HSE06 predicts that MgZrO3 (space group R3c, #161) has a cell volume per atom of 11 A^3/atom.

r²SCAN gives a (0001) slab of Ti2NbN4 (space group P-3m1, #164) (remark: on (0001), O next to Ti, H to N and Ti) a r²SCAN barrier height ΔE‡ for dissociating adsorbed H2O of 0.20 eV and a r2SCAN transition-state energy for H2O dissociation of -0.02 eV.